Computed values

## GaN doped to 10^16.5 cm⁻³ with beryllium, grown at 1400 °C in 10^0 bar of hydrogen with the anion chemical potential a fraction 1 of the way from the anion-poor to the anion-rich limit, and subsequently annealed at 800 °C
r2SCAN results
remark: hydrogen from H2 or its compound with the anion, whichever gives it the lower chemical potential
Fermi level at 300 K: 0.230 eV
acceptor level: 0.218 eV